Calculated properties

vacuum-separated ZrO₂ (010) slab containing 7 cation planes and constructed from the non-centrosymmetric orthorhombic structure (space group Pca2_1), polar axis c, bare by r2SCAN+rVV10 (remark: not checked against measurements) → effective CN in cation plane 1, counted from the surface of higher vacuum energy 4.9, effective CN in cation plane 2, counted from the surface of higher vacuum energy 6.3, effective CN in cation plane 3, counted from the surface of higher vacuum energy 6.2, effective CN in cation plane 4, counted from the surface of higher vacuum energy 6.8, effective CN in cation plane 5, counted from the surface of higher vacuum energy 6.8, effective CN in cation plane 6, counted from the surface of higher vacuum energy 6.8
substrate-free Hf₀.₅Zr₀.₅O₂ film 12 cation layers thick, cut parallel to the (100) plane of the monoclinic P21/c crystal, Hf and Zr in alternate planes, bare by r2SCAN+rVV10 (remark: not checked against measurements) → mean effective coordination number CN_eff for cation plane 1 from the top surface and its counterpart from the bottom surface 5.2, mean effective coordination number CN_eff for cation plane 2 from the top surface and its counterpart from the bottom surface 6.7, mean effective coordination number CN_eff for cation plane 3 from the top surface and its counterpart from the bottom surface 6.8, mean effective coordination number CN_eff for cation plane 4 from the top surface and its counterpart from the bottom surface 6.8, mean effective coordination number CN_eff for cation plane 5 from the top surface and its counterpart from the bottom surface 6.8, mean effective coordination number CN_eff for cation plane 6 from the top surface and its counterpart from the bottom surface 6.8
unsupported (112) nanosheet comprising 8 cationic layers of t-HfO₂ (P42/nmc), indexed on a 3.6 × 3.6 × 5.2 Å cell, with 1 × (O replaced by 2 Cl) on each face per 36 Å² cell by r2SCAN+rVV10 (remark: not checked against measurements; it may have no barrier to the lower form; only metastable) → mean effective coordination number CN_eff for cation plane 1 from the top surface and its counterpart from the bottom surface 5.6, mean effective coordination number CN_eff for cation plane 2 from the top surface and its counterpart from the bottom surface 6.1, mean effective coordination number CN_eff for cation plane 3 from the top surface and its counterpart from the bottom surface 7.1, mean effective coordination number CN_eff for cation plane 4 from the top surface and its counterpart from the bottom surface 6.6